First-principles data

Calculations on Mg on Sc's site in wolframite-type ScTaO4 [P2/c] with derived from HSE06, and from the study of a defect (r2SCAN, against HSE06's band edges, with one trapped carrier's self-interaction removed) yield a distance of the dopant's acceptor level from the nearer band edge of 1.03 eV.